Calculated properties

Within r2SCAN, orthorhombic AlAg<sub>5</sub>Pd<sub>2</sub> (No. 55) is found to have a quadrupole coupling size (Al) of 9.41 MHz and a highest NQR line (Al) of 2.70 MHz.

tetragonal bismuth zinc titanate (No. 107) was studied in r2SCAN, where its quadrupole coupling size (Zn) equals 17.3 MHz, its highest NQR line (Zn) equals 5.19 MHz, its field gradient Vzz (Ti) equals 0.99 ×10²¹ V/m², its field gradient's asymmetry (Ti) equals 0.00, its quadrupole coupling size (Ti) equals 5.89 MHz and its highest NQR line (Ti) equals 1.26 MHz.

trigonal Bi<sub>2</sub>Mg<sub>2</sub>La (No. 164) was studied in r²SCAN+rVV10, where its quadrupole coupling size (Mg) equals 0.573 MHz, its highest NQR line (Mg) equals 0.172 MHz, its field gradient Vzz (Bi) equals -2.42 ×10²¹ V/m², its field gradient's asymmetry (Bi) equals 0.00, its quadrupole coupling size (Bi) equals 24.7 MHz and its highest NQR line (Bi) equals 4.11 MHz.

Within r2SCAN, orthorhombic ReSrO<sub>2</sub>N (No. 51) is found to have a quadrupole coupling size (Re) of 658 MHz, a highest NQR line (Re) of 192 MHz, a field gradient Vzz (N) of 3.13 ×10²¹ V/m², a field gradient's asymmetry (N) of 0.77, a quadrupole coupling size (N) of 1.54 MHz and a highest NQR line (N) of 1.46 MHz.

Within r2SCAN, LaMgNi2 (P63/mmc) is found to have a quadrupole coupling size (Mg) of 14.7 MHz, a highest NQR line (Mg) of 4.42 MHz, a field gradient Vzz (Ni) of 4.23 ×10²¹ V/m², a field gradient's asymmetry (Ni) of 0.00, a quadrupole coupling size (Ni) of 16.6 MHz and a highest NQR line (Ni) of 8.28 MHz.

Within r2SCAN, tetragonal Ga<sub>5</sub>CuMo<sub>2</sub> (No. 115) is found to have a quadrupole coupling size (Cu) of 15.4 MHz and a highest NQR line (Cu) of 7.70 MHz.

Within r²SCAN+rVV10, monoclinic BaLiCsBr<sub>4</sub> (No. 11) is found to have a quadrupole coupling size (Li) of 0.035 MHz, a highest NQR line (Li) of 0.020 MHz, a field gradient Vzz (Ba) of -6.63 ×10²¹ V/m², a field gradient's asymmetry (Ba) of 0.84, a quadrupole coupling size (Ba) of 37.8 MHz and a highest NQR line (Ba) of 21.0 MHz.

orthorhombic GdSI (No. 59) was studied in r²SCAN+rVV10, where its quadrupole coupling size (S) equals 0.607 MHz, its highest NQR line (S) equals 0.343 MHz, its field gradient Vzz (I) equals -10.0 ×10²¹ V/m², its field gradient's asymmetry (I) equals 0.22, its quadrupole coupling size (I) equals 167 MHz and its highest NQR line (I) equals 49.6 MHz.

Within r²SCAN+rVV10, orthorhombic ScSbTe<sub>3</sub> (No. 62) is found to have a quadrupole coupling size (Sb) of 148 MHz and a highest NQR line (Sb) of 43.8 MHz.

monoclinic C<sub>3</sub>H<sub>8</sub>INO<sub>2</sub> (No. 14) was studied in r²SCAN+rVV10, where its quadrupole coupling size (I) equals 141 MHz and its highest NQR line (I) equals 37.5 MHz.

Within r²SCAN+U, monoclinic V<sub>2</sub>CrLiO<sub>7</sub> (No. 5) is found to have a quadrupole coupling size (Cr) of 5.17 MHz, a highest NQR line (Cr) of 2.60 MHz, a field gradient Vzz (V) of 4.53 ×10²¹ V/m², a field gradient's asymmetry (V) of 0.73, a quadrupole coupling size (V) of 5.70 MHz and a highest NQR line (V) of 1.15 MHz.

rhombohedral In<sub>2</sub>Cu<sub>9</sub>Zr (No. 166) was studied in r2SCAN, where its quadrupole coupling size (In) equals 31.3 MHz and its highest NQR line (In) equals 5.22 MHz.

monoclinic AlN<sub>2</sub>H<sub>6</sub>F<sub>3</sub> (No. 12) was studied in r²SCAN+rVV10, where its quadrupole coupling size (N) equals 2.60 MHz and its highest NQR line (N) equals 2.04 MHz.

VCr2Pt9 (P4/mmm) was studied in r2SCAN, where its quadrupole coupling size (Cr) equals 1.10 MHz and its highest NQR line (Cr) equals 0.552 MHz.

MoHC2O3Cl6 (P-1) was studied in r²SCAN+U+rVV10, where its quadrupole coupling size (H) equals 0.222 MHz and its highest NQR line (H) equals 0.173 MHz.

orthorhombic NiSbAs (No. 31) was studied in r2SCAN, where its quadrupole coupling size (Sb) equals 106 MHz, its highest NQR line (Sb) equals 29.7 MHz, its field gradient Vzz (As) equals 7.99 ×10²¹ V/m², its field gradient's asymmetry (As) equals 0.04, its quadrupole coupling size (As) equals 60.1 MHz and its highest NQR line (As) equals 30.0 MHz.

orthorhombic CuCeSrSe<sub>2</sub>S (No. 63) was studied in r²SCAN+rVV10, where its quadrupole coupling size (Cu) equals 4.50 MHz, its highest NQR line (Cu) equals 2.26 MHz, its field gradient Vzz (Se) equals 11.1 ×10²¹ V/m², its field gradient's asymmetry (Se) equals 0.26, its field gradient Vzz (S) equals 6.09 ×10²¹ V/m² and its field gradient's asymmetry (S) equals 0.74.

Within r2SCAN, rhombohedral Al<sub>4</sub>PdRuNi<sub>2</sub> (No. 166) is found to have a quadrupole coupling size (Ru) of 34.6 MHz, a highest NQR line (Ru) of 10.4 MHz, a field gradient Vzz (Pd) of 0.61 ×10²¹ V/m², a field gradient's asymmetry (Pd) of 0.00, a quadrupole coupling size (Pd) of 9.77 MHz and a highest NQR line (Pd) of 2.93 MHz.

hexagonal ZnNb<sub>4</sub>GeC<sub>2</sub> (No. 187) was studied in r2SCAN, where its quadrupole coupling size (Ge) equals 67.5 MHz, its highest NQR line (Ge) equals 11.2 MHz and its field gradient Vzz (C) equals 0.01 ×10²¹ V/m².

hexagonal CuPdSr (No. 187) was studied in r2SCAN, where its quadrupole coupling size (Pd) equals 84.0 MHz, its highest NQR line (Pd) equals 25.2 MHz, its field gradient Vzz (Cu) equals 4.79 ×10²¹ V/m², its field gradient's asymmetry (Cu) equals 0.00, its quadrupole coupling size (Cu) equals 25.5 MHz and its highest NQR line (Cu) equals 12.7 MHz.

Within r2SCAN, orthorhombic RuNb<sub>5</sub>Ta<sub>2</sub> (No. 55) is found to have a quadrupole coupling size (Ru) of 83.9 MHz and a highest NQR line (Ru) of 25.1 MHz.

Zn2InO2(PO4) (C2/c) was studied in r2SCAN, where its quadrupole coupling size (In) equals 391 MHz, its highest NQR line (In) equals 59.9 MHz, its field gradient Vzz (P) equals 1.03 ×10²¹ V/m² and its field gradient's asymmetry (P) equals 0.32.

Within r²SCAN+rVV10, triclinic C<sub>11</sub>H<sub>4</sub>F<sub>3</sub>NS (No. 2) is found to have a quadrupole coupling size (S) of 31.9 MHz and a highest NQR line (S) of 18.1 MHz.

tetragonal CuMgCaGe<sub>2</sub> (No. 119) was studied in r2SCAN, where its quadrupole coupling size (Mg) equals 3.79 MHz, its highest NQR line (Mg) equals 1.14 MHz, its field gradient Vzz (Cu) equals -1.14 ×10²¹ V/m², its field gradient's asymmetry (Cu) equals 0.00, its quadrupole coupling size (Cu) equals 6.06 MHz and its highest NQR line (Cu) equals 3.03 MHz.